O$_3$ adsorbed on the clean IrO$_2$(110) surface, molecular adsorbate, areal density 0.83 nm⁻² by rev-vdW-DF2 (remark: the same calculation in r2SCAN+rVV10 missed its lab check; the thin slab distorts) -> E$_{slab}$+ads − E$_{slab}$ − E$_{ads}$,free -3.58 eV
gaseous Si(SiH3)Cl3, name: trichloro(silyl)silane by G0W0@ωB97X-D3(BJ)//ωB97X-D3(BJ) (remark: not checked against measurements) -> binding energy of occupied level 10, counted from the highest, with levels of like energy grouped 25.4 eV, binding energy of occupied level 11, counted from the highest, with levels of like energy grouped 26.4 eV
clean TiN(100) surface after uptake of 11.2 S atoms/nm², 0.71 nm² surface cell by r2SCAN+rVV10 (remark: a rebuilt layer, which a real surface needn't reach) -> number of cleaved back bonds in the supercell 16
m-HfO$_2$, (Si$_\text{Hf}$–Nb$_\text{Hf}$) defect complex, charge -1, spin 1, about C1 symmetry, nucleus: Hf with 7 O at 2.04 to 2.26 Å, 3.57 Å from the atom with the most spin by DD-PBE0 on HSE06 geometries (remark: hardly checked against measurements for such a metal; the isotropic part lacks core polarization) -> Hf-177 isotropic HFCC 5.95 MHz, dipolar ¹⁷⁷Hf hyperfine coupling constant T (A∥ = a$_{iso}$ + 2T) -0.20 MHz